We ran VASP (PBE) on 40 um 4H-GaN (dopant conc. 2E+15 cm-3) and found that its BV is 4400 V, its log₁₀ of the tunnelling current density J_t at the breakdown voltage is -1.04 A/cm², its field at which the electron ionization coefficient α equals 10⁴ cm⁻¹ is 2.71 MV/cm and its hole impact ionization threshold energy is 2.98 eV.